MoCl3 (molybdenum(III) chloride) (space group No. 59) | r2SCAN+rVV10 | magnetization M 0.50 μB/atom
Li2NaPt2Zn3 (space group No. 160) | r2SCAN | magnetization M 0.00 μB/atom
H6O2P2 (space group No. 67) | r2SCAN+D4 | magnetization M 0.00 μB/atom
Cr2S3V (space group No. 193) | r2SCAN | magnetization M 0.00 μB/atom